Calculated properties

r²SCAN predicts that orthorhombic Au5CuMg6 (Cmmm, #65) has a spectral reflectance R(λ) at 450 nm of 86 %, a spectral reflectance R(λ) at 550 nm of 87 %, a spectral reflectance R(λ) at 633 nm of 86 % and a spectral reflectance R(λ) at 650 nm of 85 %.
r2SCAN+rVV10 gives SrLa2YSe4 (P2/m) a spectral reflectance R(λ) at 450 nm of 6 %, a spectral reflectance R(λ) at 550 nm of 23 %, a spectral reflectance R(λ) at 633 nm of 29 % and a spectral reflectance R(λ) at 650 nm of 31 %.